alpha-Al2O3 in R-3c, interstitial Fe, charge +2
functional: DFT (r2SCAN)
remark: the ground state's spin is unsure
mean QTAIM charge q(O) of 6 atoms 2.0 Å from the centre of the defect: -1.57 e
mean QTAIM charge q(Al) of 2 atoms 2.2 Å from the centre of the defect: 2.49 e
mean QTAIM charge q(Al) of 6 atoms 2.8 Å from the centre of the defect: 2.51 e
Bader charge on a single O atom at 3.3 Å from the defect centre: -1.67 e

amorphous In-Ga-O with In:Ga = 2:1, O atom (bonded to 2 In and 1 Ga; to 3 In and 1 Ga without the defect; 2.83 Å from the defect) at an O vacancy holding one H (charge +1; as H on metal; the missing O was bonded to 1 In and 2 Ga; nearest metals In at 1.6 Å, Ga at 1.9 Å, Ga at 3.2 Å, In at 3.2 Å and Ga at 3.3 Å)
functional: HSE06 on r²SCAN geometries
remark: such values missed their lab check; a learned potential made the glass; includes a lasting rearrangement of the glass
C_Q (e²qQ/h) of ¹⁷O: 5.16 MHz

surface reaction SiIN(CH3)2* → N(CH3)2* + SiI* on C54 TiSi2(131) (Si/Ti termination, a < b < c setting)
functional: harmonic transition-state theory on rev-vdW-DF2
remark: this method missed its lab check on barriers; the barrier may be far too high, as the path may not begin at the reactant's lowest pose
log10 of the reverse rate coefficient in s⁻¹ per surface site at 300 °C, for unit coverages of the reacting species: -1.3

isolated W adatom on 2 ML of pseudomorphic Ru on Pt(111)
functional: r²SCAN+rVV10
remark: not checked against measurements; the program warned about an electronic state; the added element's arrangement is assumed
lowest hopping diffusion barrier: 0.656 eV

gaseous MoCl4(OMe), name: tetrachloro(methoxo)molybdenum
functional: binary-encounter-Bethe (BEB) theory on G0W0 levels//ωB97X-D3(BJ)
remark: not checked against measurements
total electron-impact ionization cross section at 10 eV: 0.0473 Å²
total electron-impact ionization cross section at 12 eV: 0.687 Å²
total electron-impact ionization cross section at 15 eV: 3.65 Å²
total electron-impact ionization cross section at 20 eV: 9.18 Å²
total electron-impact ionization cross section at 30 eV: 16.6 Å²
total electron-impact ionization cross section at 50 eV: 22.4 Å²

O vacancy with added 2 F near the interface of SiO2 on the polar faces of 4H-SiC, 2.6 Å into the amorphous SiO2 from interface 1, the Si face, (0001), of 4H-SiC against SiO2
functional: DFT (r2SCAN)
remark: one site in one model; not checked against measurements
energy of the passivation reaction with atoms taken from or returned to F2 molecules, for a Fermi level in the middle of the 4H-SiC band gap (negative when exothermic): -8.94 eV
passivation reaction energy (negative if exothermic) from 2 HF, releasing H2 (Fermi level at mid-gap of 4H-SiC): -3.31 eV

bare ruthenium (0001) substrate, band of the Ru-C stretch of C bonded to Ni, O and Ru (mixed with the motion of the slab's own bonds; skeletal bend at Ni bonded to three C and three Ru; 2 modes per cell) at the reacting site after the step Ni(CO)4 → Ni(CO)3* + CO*, 1.0 nm² cell
functional: DFT (PBEsol)
remark: such values missed their lab check in r2SCAN+rVV10; the product may have lower forms
intensity-weighted mean harmonic frequency: 445 cm-1

(101)-oriented α-cristobalite SiO2 with a single-silanol surface concentration of 4.9 × 10¹⁴ cm⁻², surface O atom (bonded to Si, and to Sb of the adsorbate; 0.4 Å below the adsorbate-free surface's top heavy atom) beside the adsorbed product of the step O-Sb(OEt)2* + Se(SiMe3)2 → O-Sb(OEt)(Se(SiMe3))* + SiMe3(OEt) (earlier: Sb(OEt)3 binds at O-H and loses OEt as EtOH), coverage 0.61 per nm²
functional: r²SCAN on r²SCAN+rVV10 geometries
remark: the product may have lower forms; less sure, as electrons probably drifted into a level that the hole pulls down
final-state partial charge on O from Bader analysis, including the charge of the core hole: -0.86 e

the gas-phase dissociative ionization e⁻ + La(OEt)3 → La(OEt)2 + OEt⁺ (rearranged) + 2 e⁻
functional: ωB97M-V//ωB97X-D3(BJ)
remark: not checked against measurements
reaction threshold energy from thermochemistry at 0 K: 10.91 eV

amorphous Ga-Zn-O with Ga:Zn = 1:2, O atom (neighbours Zn at 1.95 Å (which has 4 O), Zn at 1.98 Å (3 O), Ga at 2.00 Å (4 O), Zn at 2.10 Å (4 O); 2.28 Å from the defect) at an O vacancy (charge 0; the missing O was bonded to 2 Ga and 2 Zn; nearest metals Ga at 1.5 Å, Zn at 1.5 Å, Ga at 1.9 Å, Zn at 2.9 Å and Ga at 3.5 Å), 1 eV broadening, energy scale calibrated to ZnO's measured peak
functional: r²SCAN with half a core hole
remark: such values missed their lab check; a learned potential made the glass
oxygen K-edge photoabsorption onset (defined by σ reaching 0.25 Mb): 530.99 eV
O K-edge absorption centroid position in the 528–548 eV window: 538.78 eV
1st peak energy in O K-XANES (of 2 peaks): 536.7 eV
energy of the 2nd of 2 peaks in the O K-edge XANES: 542.6 eV

the gas-phase ion-pair formation e⁻ + La(SiMe3)Cl2 → LaCl2⁻ + SiMe3⁺ + e⁻
functional: ωB97M-V//ωB97X-D3(BJ)
remark: not checked against measurements
reaction threshold energy from thermochemistry at 0 K: 7.23 eV

cubic CaF2, substitutional C impurity at the F site
functional: DFT (r2SCAN)
remark: the spin is unsure
number of singly occupied orbitals in the -3 charge state: 0.0

amorphous In-Ga-O with In:Ga = 1:5, O atom (neighbours Ga at 1.84 Å (which has 4 O), Ga at 1.89 Å (4 O), Ga at 1.95 Å (5 O); 2.71 Å from the defect) at an O vacancy (charge 0; the missing O was bonded to 3 Ga; nearest metals Ga at 1.5 Å, Ga at 1.8 Å, Ga at 2.4 Å, Ga at 2.9 Å and In at 3.6 Å)
functional: r²SCAN ΔSCF
remark: not checked against measurements; a learned potential made the glass
O 1s core-level binding energy shift relative to the O average in the defect-free film: 1.00 eV

3-atom Fe cluster on the β-Si3N4(10-10) surface terminated by 4.5 NH2 and 4.5 NH per nm²
functional: r²SCAN+rVV10
remark: this method missed its lab check; reactions weren't searched for, so a lower one may exist
energy of the configuration with broken surface bonds relative to the lowest-energy intact one: -0.30 eV

antiparallel bilayer of CdI2-type CaCl2 sliding from AbC AcB to AbC BaC stacking, sites lettered from the bottom, anions in capitals
functional: DFT (LDA)
remark: not checked against measurements; the LDA lacks long-range dispersion
interlayer binding energy E_b: 6.91 meV Å⁻²

W/o-Hf0.5Zr0.5O2/W stack in short circuit ((001)-oriented Pca2_1 film, (110)-oriented metal), 8 cation planes thick, ordered alloy, bcc W strained to fit the film, abrupt single-domain model, polarization counted from cubic fluorite, polarized from bottom to top, with one added H atom between cation planes 7 and 8 from the bottom, one per 79 Å², neutral cell, planes counted from the interface that the polarization points away from
functional: r²SCAN+rVV10
remark: not checked against measurements
layer-resolved density of states at E_F for cation layer 1: 0.10 per eV per cation
layer-resolved density of states at E_F for cation layer 2: 0.0057 per eV per cation
layer-resolved density of states at E_F for cation layer 3: 0.00031 per eV per cation
layer-resolved density of states at E_F for cation layer 4: 2.5e-05 per eV per cation
layer-resolved density of states at E_F for cation layer 5: 5.3e-05 per eV per cation
layer-resolved density of states at E_F for cation layer 6: 0.00061 per eV per cation

Mn at the coincidence-site interface formed by Rh(111) and wurtzite-type AlN(000-1) with N termination, one solute atom per 0.75 nm², matched at 4:3 surface cells, rotated by 30°, AlN strained by -0.1% and -0.1%
functional: DFT (PBEsol)
remark: not checked against measurements; an idealized interface, with no sites tried inside the AlN
minimum segregation energy over all sites, relative to a substitutional site in bulk Rh (negative if bound): -0.38 eV

near-interfacial O vacancy in the am-Al2O3/ZnO(11-20) heterostructure, 3.9 Å into the ZnO from interface 2, at a site bonded to 4 Zn
functional: HISS
remark: one site in one model; the same calculation in HSE06 missed its lab check
E_t − E_v (+2/0), ZnO: 2.31 eV

BiSbTe3 in #10, substitutional Li impurity at the Bi site, an ordered alloy
functional: DD-RSH-CAM
remark: a further charge may be stable; this method missed its lab check
maximum stable charge state: 0.00 e
minimum stable charge state: -2 e

In-N bond breaking by HF(aq) in InN modeled as an In(OH)F(H2O)-NHIn(OH)2(H2O) cluster, 3 further explicit waters, etchant at 1 mol/L, a path on which the metal first binds the new group
functional: r²SCAN-D4/SMD//B3LYP-D4
remark: this method missed its lab check; the change with temperature is unreliable; the metal has fewer neighbors than in many solids, so may react far more easily than its film; the metal may hold too few waters; ωB97M-V's barriers on metals are below measured ones; forms with a further bridge, which can be much lower, were left out
common logarithm of the transition-state theory (TST) rate per bond per second in 1 molar etchant at 80 °C: 3.5

Ge on Si's site near the interface of pseudomorphic Si0.75Ge0.25 on Si(001), 7.5 Å into the Si from interface 1, at a site bonded to 4 Si
functional: hybrid DFT (HSE06)
remark: one site in one model
total spin magnetic moment (q = 0): 0.00 μB
closest-neighbor bond length of the Ge atom, to Si, charge state 0: 2.393 Å
IAO charge of the Ge atom, charge state 0: -0.09 e

interstitial O near the interface of Al2O3 on As-terminated In0.5Ga0.5As(001), 2.9 Å into the amorphous Al2O3 from interface 1, the upper As-terminated (001) face of In0.5Ga0.5As against Al2O3, bonded to 3 Al at charge -2, Fermi level at the VBM of In0.5Ga0.5As, against O2 molecules
functional: hybrid DFT (HSE06)
remark: one site in one model; includes a wider rearrangement of the stack; the defect moves or rebonds away from this site; not converged with the cell's size; not checked against measurements
formation energy, charge state -2: -2.36 eV

Nb2N in #162, vacancy-mediated migration of K, on Nb's site, paired with a vacancy of Nb, rich limits set by the pure elements or spontaneous vacancies, ignoring other compounds
functional: optB86b-vdW on r²SCAN geometries
remark: the same calculation in r2SCAN missed its lab check; diffusion in real samples may be far faster
Nb-rich activation energy for diffusion via equilibrium vacancies: 6.00 eV
N-rich activation energy for diffusion via equilibrium vacancies: 4.43 eV

ordered Mg0.75Cd0.25Te in #215, N in an interstitial position, an ordered alloy
functional: r²SCAN+rVV10 with HSE06 band edges
remark: a lower state may be missing; spin-orbit coupling matters here, and is left out; the host's gap may be too narrow
donor level (+/0) above E_v: 0.74 eV
donor level (+/0) below E_c: 2.01 eV
acceptor level (0/-) above E_v: 1.29 eV
acceptor level (0/-) below E_c: 1.47 eV

amorphous Ga-Zn-O with Ga:Zn = 1:1, O atom (bonded to 2 Ga and 2 Zn; 3.87 Å from the defect) at interstitial H (charge +1; as a hydroxyl; nearest metals Zn at 2.4 Å, Ga at 2.4 Å, Zn at 2.4 Å, Ga at 2.6 Å and Zn at 3.0 Å)
functional: DFT (r2SCAN)
remark: not checked against measurements; a learned potential made the glass; without the cell's charged background, about 0.2 eV higher per unit of positive charge; with the core hole its sign may differ
initial-state O 1s core-level shift (CLS) from the mean O binding energy in the defect-free film: 0.32 eV
initial-state O 1s core-level shift (CLS) from the same atom's binding energy in the pristine structure: 0.17 eV

clean monoclinic WO3(001), ordered monolayer of the carboxylic acid C7HF5O2 (R-COOH → RCOO* + H*, R = pentafluorophenyl, H* on a surface anion), 3.69 molecules per nm², 2 per cell
functional: r²SCAN+rVV10 on rev-vdW-DF2 geometries
remark: not checked against measurements; protons moved, so the layer isn't quite the equation's product
grafting energy per molecule from the vapour onto the ungrafted surface (favourable when negative): -1.63 eV

Pca2₁ HfO2 with Y on 6.25% and Ta on 6.25% of the cation sites, (001) film at 0% biaxial strain, one quasi-random Hf28Y2Ta2O64 cell, uniform polarization reversal with the polar and spacer layers swapping roles
functional: HSE06 on r²SCAN+rVV10 geometries
computed bandgap (at the transition state): 5.57 eV

amorphous SiO2 with one OH group to six Si (modelled as Si36O75H6), reaction Si-OH + CH3OH → Si-OCH3 + H2O of one molecule with one Si-OH bond, mean over 3 typical bonds
functional: r²SCAN on r²SCAN+rVV10 geometries
remark: the same calculation in r2SCAN+rVV10 missed its lab check on reaction energies; the glass is a bond-switching model
E_products − E_reactants (free molecule and empty glass as reactants, byproduct removed to the gas phase): 0.27 eV

a shorted capacitor of tetragonal (P4mm) KNbO3 (001) between Ru-ended RuAl(001) electrodes, 16 cation planes thick, ending in NbO2 below and KO above, CsCl-type RuAl strained to fit the film, abrupt single-domain model, polarized away from the top interface, at the interface that the polarization points away from
functional: r²SCAN+rVV10
remark: not checked against measurements; the electrode is strained by up to 5.8%
2D density of O(film)···Ru(electrode) close contacts: 6.3 per nm²
shortest distance from a film oxygen atom to an electrode ruthenium atom: 1.91 Å
average contact length d_avg from oxygen in the film to ruthenium in the electrode: 1.91 Å
2D density of K(film)···Ru(electrode) close contacts: 31.7 per nm²
shortest distance from a film potassium atom to an electrode ruthenium atom: 2.69 Å
average contact length d_avg from potassium in the film to ruthenium in the electrode: 3.42 Å

(OH + H)/Si(100)-(2×1) (one pair per dimer, all OH on one side of the row), Br atom (bonded to Ti; one of 4 alike) of intact adsorbed TiBr4, coverage 0.85 per nm²
functional: r²SCAN+rVV10
remark: the surface is metastable, as it has a lower form
bromine–titanium bond length: 2.38 Å
Δz above the uppermost heavy atom of the adsorbate-free surface: 2.7 Å

amorphous In-Zn-O with In:Zn = 5:1, O atom (neighbours Zn at 2.05 Å (which has 4 O), In at 2.09 Å (6 O), In at 2.09 Å (6 O), In at 2.19 Å (6 O)), defect-free, quenched sample 2, 1 eV broadening, energy scale calibrated to ZnO's measured peak
functional: LAK with a full core hole on r²SCAN geometries
remark: such values missed their lab check; a learned potential made the glass
oxygen K-edge photoabsorption onset (defined by σ reaching 0.25 Mb): 531.59 eV
O K-edge absorption centroid position in the 528–548 eV window: 538.81 eV
1st peak energy in O K-XANES (of 3 peaks): 532.8 eV
energy of the 2nd of 3 peaks in the O K-edge XANES: 536.5 eV
hν at O K-edge XAS peak 3 of 3: 541.0 eV

ferroelectric orthorhombic HfO2, substitutional N impurity at the O site adjacent to a substitutional Y impurity at the Hf site, charge +2, at a 3-fold site of O, C1 symmetry
functional: PBEsol at r²SCAN's lattice
mean N–O distance (defect N to 2 O neighbours): 1.462 Å